crystal; case; theory; remark; result
pristine surface of amorphous Al₂O₃; "surface Al atom (bonded to 5 O; 2.4 Å below the adsorbate-free surface's top heavy atom) beside reacted BCl3 (split into BCl2 (on Al and O) and Cl (on Al)), areal coverage of 0.90 per square nanometer"; r²SCAN ΔSCF on r²SCAN+rVV10 geometries; "its lab check passed, but had no case like this; one small patch, and a learned potential made the glass; its calibration, in a metal, may not carry over; other products may be lower"; Al 2p3/2 binding energy (referenced to the vacuum level of the adsorbate-free surface, calibrated to one measured line) 80.07 eV
bare Al(111) slab; "surface Al atom (bonded to 8 Al, and to Co of the adsorbate; 0.1 Å below the adsorbate-free surface's top heavy atom; one of 2 alike) beside the adsorbed product of the step Co(C5H5)(CO)* → Co(C5H5)* + CO* (earlier: CoCp(CO)2 dissociates at its bond to CO), areal coverage of 0.91 per square nanometer"; r²SCAN ΔSCF on r²SCAN+rVV10 geometries; "its lab check passed, but had no case like this; the product may have lower forms"; "Al 2p3/2 BE (vs. EF, one-point calibration to experiment) 72.28 eV; Al 2p3/2 binding energy shift relative to the substrate peak -0.37 eV; initial-state part of BE(Al 2p3/2) − BE(substrate Al 2p3/2) -0.44 eV; relaxation contribution to the Al 2p3/2 chemical shift with respect to the substrate peak 0.07 eV"
AlN(101̄0) with one NH₂ on each surface Al atom and one H on each surface N atom; "Al atom (in C2H8AlN2; bonded to N and C, and to 2 N of the surface) of the adsorbed product of the step N-AlEt2* + N2H4 → N-AlEt(NHNH2)* + C2H6 (earlier: AlEt3 monomer binds at N-H and loses Et as C2H6), areal coverage of 1.08 per square nanometer"; r²SCAN ΔSCF on r²SCAN+rVV10 geometries; "its lab check passed, but had no case like this; its calibration, in a metal, may not carry over; the product may have lower forms"; Al 2p3/2 binding energy (referenced to the vacuum level of the adsorbate-free surface, calibrated to one measured line) 77.21 eV